Computed values

rutile-structured TiO2 with La-for-Ti and Cl-for-O substitutions (1 and 1, respectively, per 8-f.u. supercell), lowest arrangement found, stress-free, space group Imm2 by r2SCAN+rVV10 (remark: not checked against measurements) -> effective CN of La atoms 5.8, maximum lanthanum offset with respect to its site in the ideal structure 0.33 Å, maximum oxygen offset with respect to its site in the ideal structure 0.45 Å, maximum chlorine offset with respect to its site in the ideal structure 0.00 Å
HfO2:La,Gd (antipolar Pbca, La = 3.12% of cations, Gd = 3.12% of cations, compensating V_O = 1.56% of O sites), stress-free, one quasi-random Hf30LaGdO63 cell by r2SCAN+rVV10 -> average effective coordination number of La 6.3, mean bond length at La sites 2.399 Å, average effective coordination number of Hf 6.7, mean bond length at Hf sites 2.132 Å, average effective coordination number of Gd 6.8, mean bond length at Gd sites 2.290 Å
tetragonal (P42/nmc) Hf0.5Zr0.5O2 with La on 6.25% of the cation sites and compensating vacancies on 1.56% of the O sites, clamped to the polar phase's (111) plane at 0% biaxial strain, in its own lowest orientation, one quasi-random Hf15Zr15La2O63 cell by r2SCAN+rVV10 (remark: the tetragonal cell is distorted, and is tetragonal only on average) -> average effective coordination number of La 7.1, mean bond length at La sites 2.426 Å, average effective coordination number of Hf 6.4, mean bond length at Hf sites 2.127 Å, average effective coordination number of Zr 6.7, mean bond length at Zr sites 2.158 Å
La,Ti-codoped t-ZrO2 (P42/nmc) with 12.5% La and 6.25% Ti on the cation sublattice and 3.12% of O sites vacant for charge compensation, stress-free, one quasi-random Zr26La4Ti2O62 cell by r2SCAN+rVV10 (remark: the tetragonal cell is distorted, and is tetragonal only on average) -> average effective coordination number of La 7.7, mean bond length at La sites 2.441 Å, average effective coordination number of Zr 6.7, mean bond length at Zr sites 2.154 Å, average effective coordination number of Ti 4.2, mean bond length at Ti sites 1.879 Å
polar orthorhombic HfO2 (space group 29) with cation-site La at 6.25% and compensating O vacancies on 1.56% of the O sublattice, (111) film at +1% biaxial strain, one quasi-random Hf30La2O63 cell by r2SCAN+rVV10 -> average effective coordination number of La 6.5, mean bond length at La sites 2.397 Å, average effective coordination number of Hf 6.6, mean bond length at Hf sites 2.135 Å, average effective coordination number of O 3.3, mean bond length at O sites 2.140 Å
La–Ti co-doped polar o-phase Hf0.5Zr0.5O2 (Pca2_1) with La on 12.5% and Ti on 6.25% of cation sites, compensated by vacancies on 3.12% of O sites, stress-free, one quasi-random Hf13Zr13La4Ti2O62 cell by r2SCAN+rVV10 -> average effective coordination number of La 6.9, mean bond length at La sites 2.415 Å, average effective coordination number of Hf 6.6, mean bond length at Hf sites 2.130 Å, average effective coordination number of Zr 6.2, mean bond length at Zr sites 2.133 Å
tetragonal HfO2 in P42/nmc with La at 6.25% of the cation sites, compensating O vacancies at 1.56% and non-compensating O vacancies at 3.12% of the O sites, stress-free, one quasi-random Hf30La2O61 cell by r2SCAN+rVV10 (remark: the tetragonal cell is distorted, and is tetragonal only on average) -> average effective coordination number of La 7.7, mean bond length at La sites 2.439 Å, average effective coordination number of Hf 6.4, mean bond length at Hf sites 2.133 Å, average effective coordination number of O 3.4, mean bond length at O sites 2.143 Å
polar Pca2₁ HfO2 with cation-site fractions of 12.5% La and 6.25% W, stress-free, one quasi-random Hf26La4W2O64 cell by r2SCAN+rVV10 -> average effective coordination number of La 6.8, mean bond length at La sites 2.380 Å, average effective coordination number of Hf 6.5, mean bond length at Hf sites 2.130 Å, average effective coordination number of W 5.3, mean bond length at W sites 1.914 Å